Rh2NiAl (Fm-3m), (110) surface plane, 4.2 Å thick by r²SCAN+SOC → net moment 0.55 μB per atom
Cs3RhF6 (R-3), barium-for-cesium substitution (Ba_Cs) (site 1 of 2), site fraction 1/9 by WC (remark: doubtful: it includes the strain energy of another functional's geometry) → substitution energy -1.17 eV
Rb2CdZn2S4 (C2/m), (010) surface plane, 5.8 Å thick by DFT-LDA → ionization potential 3.79 eV
ZrSnS4 (P21) by HSE06 hybrid DFT → energy of formation -0.93 eV per atom
In2GaP3 (P21), neutral P interstitial, 24-atom cell, from the pure elements by PBEsol+D3(BJ) (remark: doubtful: it includes the strain energy of another functional's geometry) → defect formation energy 2.81 eV
NaCl-type cadmium monosulfide, ruthenium-for-cadmium substitution (Ru_Cd), site fraction 1/27 by r2SCAN meta-GGA → lattice constant a 5.437 Å, mean distance from the doped site to its 6 nearest neighbours 2.463 Å, change in volume per atom -0.905 %
SnGeSeTe (Cc), (010) surface plane, 12.6 Å thick by DFT-LDA → electron affinity 4.30 eV
MgYAgAu (I4/mmm) by DFT-LDA (remark: doubtful: it includes the strain energy of another functional's geometry) → energy of mixing from MgYAu2 and MgYAg2 in the P4/mmm structure -11.20 meV/atom
CaLa2Se4 (P2/m) by r2SCAN meta-GGA → calculated widest gap near the Fermi level 1.695 eV, calculated gap between filled and empty levels 1.695 eV
InGaPAs (P-4m2), antimony-for-phosphorus substitution (Sb_P) (next to 4 In), site fraction 1/8 by r2SCAN meta-GGA → substitution energy 0.77 eV
Yb4Bi3 (I-43d), neutral xenon in an interstitial position (Xe_i), 28-atom simulation cell by GGA-PBEsol → largest shift of a host atom 1.494 Å
CaMnRuGe2 (I-4m2), (100) surface plane, 8.0 Å thick by HSE06 hybrid DFT (remark: doubtful: it includes the strain energy of another functional's geometry) → surface energy 1.41 J/m²